DFT results

Cd2ZnTe3 (Cc), temperature: 600, bands: hse06, carriers: holes, doping: 19
functional: r2SCAN's bands fitted to HSE06's (without spin-orbit coupling)
input band gap at the HSE06 level: 1.77 eV

CuGeON (Pmc2_1, no. 26)
functional: r2SCAN+rVV10
K0: 79 GPa

Heusler Ni2MnSn
functional: r²SCAN
crystallographic density Dx: 8.86 g cm⁻³
energy above the convex hull of competing phases: 11 meV/atom
E_coh per atom: 4.19 eV/atom
total DOS at the Fermi energy: 0.50 per eV per atom

γ-disodium hexafluorozirconate
functional: PBE0, of the electrons alone, at long wavelengths
optical anisotropy Δn: 0.014
optical index n: 1.410